{"formula": "fluorinated cubic bixbyite Y₂O₃(111) with F density 9.3 nm⁻²", "case": "etch step *YF3 + *O + HF(g) + H2O(g) → *YF3-F + *O-H + H2O(g) (HF splitting its H-F bond over YF3 and O, with H2O as the proton's relay), periodic slab with a lateral area of 1.94 nm²", "xc": "r2SCAN+rVV10", "remark": "the surface has many forms, and lower ones may exist; charges from the smooth valence density", "Bader charge of the reacting Y atom at the transition state [e]": 2.30, "Bader charge of the reacting F atom at the transition state [e]": -0.78}